Crystal  Symmetry  System  Method  Remark  WF [eV]
orthorhombic SrCa2Ir intermetallic  Cmcm  (001) face, 18.4 Å film  HSE06 hybrid DFT  -  2.8
VW2GeSi5  Fmm2  (100) surface, 9.0 Å film  DFT-LDA  -  4.5
Sc3AsTe  P21/m  (010) surface, 7.9 Å film  r2SCAN+rVV10  -  3.6
trigonal Pt2AuAg3 intermetallic  P-3m1  (0001) face, 14.1 Å film  DFT (PBEsol)  doubtful  5.1
NiAs-type TiS  -  (11-20) face, 4.8 Å film  HSE06 hybrid DFT  -  3.6
Y2PtAg  P4/mmm  (110) surface, 7.4 Å film  r2SCAN meta-GGA  -  3.2
orthorhombic YbMgGe (ytterbium magnesium germanide)  Pnma  (100) face, 7.2 Å film  DFT (PBEsol)  -  2.4
tetragonal VPd intermetallic  P4/mmm  (110) face, 7.5 Å film  r2SCAN meta-GGA  doubtful  4.3
orthorhombic CaYCu2Ga4 intermetallic  Amm2  (010) face, 10.6 Å film  r2SCAN+D3(BJ)-ATM  -  3.9
tetragonal Ba9Ga4 intermetallic  I4/m  (101) face, 10.4 Å film  optB88-vdW  -  2.3
YPd2Si2 (yttrium palladium silicide)  -  slab cut parallel to the (100) plane, about 8 Å thick  HSEsol  -  4.4
Au3Ge2  P-1  (100) surface, 4.9 Å film  HSE06 hybrid DFT  -  4.9
monoclinic LaRhGe (lanthanum rhodium germanide)  C2/m  (001) face, 10.4 Å film  DFT (PBEsol)  -  2.5
Nb6WMo5  Immm  (001) surface, 13.6 Å film  BEEF-vdW  -  4.7
monoclinic Ni3Cu4 intermetallic  C2/m  (100) face, 4.1 Å film  DFT (PBEsol)  -  4.8
cubic CaYAgAl intermetallic  F-43m  (110) face, 10.2 Å film  r2SCAN meta-GGA  -  3.3
IrPd3As8  R-3  (0001) surface, 3.5 Å film  HSE06 hybrid DFT  doubtful: the cells may differ in a second way, such as a distortion that only some of them made, so their differences needn't come from the stated change  5.0
orthorhombic Ba5Ca intermetallic  Amm2  (010) face, 8.5 Å film  r2SCAN meta-GGA  -  2.4
orthorhombic NbWMo4 intermetallic  Cmm2  (100) face, 9.5 Å film  MVS  -  4.0
tetragonal La3Ag2Zn intermetallic  P4/mmm  (110) face, 10.6 Å film  HSE06 hybrid DFT  -  2.9
orthorhombic La2AlSi (lanthanum aluminum silicide)  Amm2  (010) face, 11.2 Å film  DFT (PBEsol)  -  3.1
tetragonal AuAg2In intermetallic  I4/mmm  (100) face, 8.2 Å film  r2SCAN+SOC  -  4.5
cubic TaW intermetallic  Fd-3m  (311) face, 3.9 Å film  r2SCAN+rVV10  -  3.9
Cr2B  -  (010) film, about 7 Å thick, with Mn for the outermost Cr  DFT (PBEsol)  doubtful  4.2